Simulation summary

Q: What does DFT-PBEsol give for MgTl$_{2}$Cl$_{4}$ (space group C2/m, No. 12)?
A: The ΔH$_{f}$ is -1.4 eV per atom.

Q: What does DFT-r2SCAN give for Al2Ga2PSb3 (space group Amm2)?
A: The ΔH$_{f}$ is -0.3 eV per atom.

Task: estimate the PET-OMAD-S (machine-learned potential) result for BaSr$_{2}$Zn (space group P4mm, No. 99).
Answer: ΔH$_{f}$ -0.1 eV per atom

Q: What does SOGGA give for Pd$_{4}$Au$_{3}$In$_{2}$ (space group C2/m, No. 12)?
A: The ΔH$_{f}$ is -0.4 eV per atom.

Task: estimate the MACE-MPA-0 (machine-learned potential) result for Cr$_{2}$Ag$_{2}$SbS$_{6}$ (space group C2/m, No. 12).
Answer: ΔH$_{f}$ -0.4 eV per atom

Q: What does SevenNet-0 (machine-learned potential) give for ordered Mn$_{2}$IrRh$_{2}$PtAl$_{1.5}$Ga$_{0.5}$ (space group Fmm2, No. 42)?
A: The ΔH$_{f}$ is -0.6 eV per atom.

Task: estimate the r2SCAN+rVV10 result for Nb$_{4}$NiInC$_{2}$ (space group P-6m2, No. 187).
Answer: ΔH$_{f}$ -0.5 eV per atom

Task: estimate the DFT (LDA) result for Tl2ZnSiTe4 (space group I-42m) (remark: doubtful: it includes the strain energy of another functional's geometry).
Answer: ΔH$_{f}$ -0.2 eV per atom

Task: estimate the DFT-HSE06 result for RuPd$_{5}$GeSi$_{2}$ (space group Amm2, No. 38) (remark: doubtful: it includes the strain energy of another functional's geometry).
Answer: ΔH$_{f}$ -0.7 eV per atom

Task: estimate the DFT (LDA) result for Ti$_{3}$InAl$_{2}$ (space group P4/mmm, No. 123) (remark: doubtful: it includes the strain energy of another functional's geometry).
Answer: ΔH$_{f}$ -0.4 eV per atom

Task: estimate the vdW-DF-cx result for KOsOBr4 (space group C2/m) (remark: doubtful).
Answer: ΔH$_{f}$ -1.1 eV per atom

Q: What does DFT-HSE06 give for Ti$_{2}$Ru$_{3}$Ga (space group P-3m1, No. 164) (remark: doubtful: it includes the strain energy of another functional's geometry)?
A: The ΔH$_{f}$ is -0.9 eV per atom.